First-principles data

Sr2PI (P-3m1) | TASK | mean electron mass: 0.64 electron masses
Cs2Sb2OTe3 (P1) | r²SCAN | mean electron mass: 1.23 electron masses
AgGaSnS4 (I-4) | mBEEF | mean electron mass: 0.28 electron masses
InGa4P4Sb (Cm) | r²SCAN (remark: doubtful) | mean electron mass: 0.10 electron masses